Computed values

Calculations on vanadium monosulfide (VS) (No. 63) (fixed VSe cell) with DFT (PBEsol) yield a largest local magnetic moment (spin contribution) of 2.104 Bohr magnetons.